Simulation summary

rock-salt InN [Fm-3m], (001) surface, 9.3 Å film by SevenNet-l3i5 (machine-learned potential) → surface energy 0.6 J/m²